Within r2SCAN+rVV10, the reaction O-H* + InMe3 → O-InMe2* + CH4 (first ligand exchange) on hydroxylated monoclinic ZrO2(001), with 7.5 bridging OH per nm² (1.07 nm² supercell) is found to have an equilibrium length of the product's newly created In-O bond of 2.15 Å.